- gaseous RuF2Cl, name: chlorodifluororuthenium: B2GP-PLYP-D3(BJ)//ωB97X-D3(BJ) (remark: not checked against measurements; spin-contaminated) vertical electron affinity (VEA) 2.68 eV
- gaseous HfCl, name: hafnium monochloride: PBE0-D3(BJ)//ωB97X-D3(BJ) (remark: not checked against measurements; not a one-electron transition, so may not be a spectrum's first strong band) vertical electron affinity (VEA) 0.52 eV
- gaseous SnFI3, name: fluorotriiodotin: ωB97M-V//ωB97X-D3(BJ) (remark: not checked against measurements; probably a little low, as the bonds to iodine come out too short) vertical electron affinity (VEA) 1.63 eV, VDE of the anion 3.25 eV
- gaseous SnH2I2, name: dihydridodiiodotin: CCSD(T)//ωB97X-D3(BJ) (remark: not checked against measurements; probably a little low, as the bonds to iodine come out too short) vertical electron affinity (VEA) 0.36 eV, VDE of the anion 2.73 eV
- gaseous GeBr3I, name: tribromoiodogermane: PBE0-D3(BJ)//ωB97X-D3(BJ) (remark: not checked against measurements; probably a little low, as the bonds to iodine come out too short) vertical electron affinity (VEA) 1.55 eV, VDE of the anion 3.32 eV
- gaseous Co(MeCp)2, name: bis(methylcyclopentadienyl)cobalt: ωB97M-V//ωB97X-D3(BJ) (remark: not checked against measurements) vertical electron affinity (VEA) 0.19 eV, adiabatic electron affinity 0.75 eV, VDE of the anion 0.85 eV
- gaseous SiOBr2, name: dibromooxosilicon: B2GP-PLYP-D3(BJ)//ωB97X-D3(BJ) (remark: not checked against measurements) vertical electron affinity (VEA) 0.58 eV, adiabatic electron affinity 1.96 eV, VDE of the anion 3.11 eV
- gaseous TaH, name: tantalum monohydride: ωB97M-V//ωB97X-D3(BJ) (remark: not checked against measurements; a ground state's spin is unsure) vertical electron affinity (VEA) 0.63 eV, adiabatic electron affinity 0.70 eV
- gaseous YI, name: yttrium monoiodide: PBE0-D3(BJ)//ωB97X-D3(BJ) (remark: not checked against measurements; probably a little low, as the bonds to iodine come out too short) vertical electron affinity (VEA) 0.81 eV, VDE of the anion 1.02 eV
- gaseous ZrEtCl, name: chloro(ethyl)zirconium: CCSD(T)//ωB97X-D3(BJ) (remark: not checked against measurements; a ground state's spin is unsure; spin-contaminated) vertical electron affinity (VEA) 0.84 eV
- gaseous ScI2(OH), name: hydroxodiiodoscandium: CCSD(T)//ωB97X-D3(BJ) (remark: not checked against measurements; probably a little low, as the bonds to iodine come out too short) vertical electron affinity (VEA) 1.19 eV, VDE of the anion 1.61 eV
- gaseous Fe(OH)2, name: dihydroxoiron: CCSD(T)//ωB97X-D3(BJ) (remark: not checked against measurements; spin-contaminated) vertical electron affinity (VEA) 0.87 eV, adiabatic electron affinity 1.01 eV, VDE of the anion 1.15 eV